DFT results

1. InAgAt4 in #82, biaxially strained by -0.8% in the (001) plane: PET-MAD-S 1.6 (machine-learned potential) V/N 42.3 Å³/atom
2. HgSnS2 in #164: sX-LDA (remark: doubtful: the gap is so narrow that the bands may be crossed or inverted) calculated energy gap 0.05 eV
3. AlRbSi in #194, at the lattice parameters of KAlSi: PBEsol lowest zone-center optical phonon frequency (negative if imaginary) 62.17 1/cm
4. BeKP in #194: LDA calculated direct band gap 0.994 eV
5. Sn3PbSi in R3m: SevenNet-l3i5 (machine-learned potential) c44 7.56 GPa, isotropic Poisson ratio (VRH) 0.382, longitudinal wave velocity of the polycrystalline aggregate 2.864 km/s, transverse elastic wave velocity in the polycrystal 1.252 km/s, Debye temperature from elastic constants 129.4 K
6. Ti4Te3Se in #5: PBEsol G_VRH 65.49 GPa, E_VRH 163.3 GPa, isotropic Poisson ratio (VRH) 0.247, longitudinal wave velocity of the polycrystalline aggregate 5.290 km/s, transverse elastic wave velocity in the polycrystal 3.067 km/s, Debye temperature from elastic constants 376.6 K
7. VO2(R): vdW-DF-cx total magnetic moment per atom 0.33 μB per atom
8. Mg2K2AsSb in #99: optPBE-vdW formation energy -0.69 eV atom⁻¹
9. ZrHf2S2Se4 in #12, biaxially strained by -2% in the (001) plane: r²SCAN+D3(BJ) lowest zone-center optical phonon frequency (negative if imaginary) 55.70 1/cm
10. SrYAl4 in F-43m: HSE06 lowest zone-center optical phonon frequency (negative if imaginary) 143.0 1/cm
11. Sn4SSe3 in #166, -3.6% strain along [1-100], no Poisson relaxation: r2SCAN ΔE vs. the undeformed cell 10.86 meV per atom, uniaxial stress (tension positive) -3.766 GPa
12. Sr4SeS3 in #65: PET-OMat-S (machine-learned potential) bulk modulus B_0 44 GPa
13. MgY2Au in P4/mmm: optB88-vdW V/N 24.6 Å³/atom
14. MnCoTe in F-43m: PET-OMat-S (machine-learned potential) (remark: without LO-TO splitting) highest optical phonon frequency at Γ 228 1/cm
15. PtTi6As2 in #189: r²SCAN+SOC V/N 16.3 Å³/atom
16. CaAl2Si2O8 in P-3: rigid-ion Morse (force field) G_VRH 50.28 GPa, E_VRH 131.2 GPa, c11 198.3 GPa, c12 97.99 GPa, c13 59.61 GPa, c33 184.1 GPa [experiment: CaAl2Si2O8 (Ca-feldspar, P-1): Young's modulus = 99 GPa; CaAl2Si2O8 (anorthite, P-1): shear modulus = 39.9 GPa (298 K, Voigt-Reuss-Hill average)]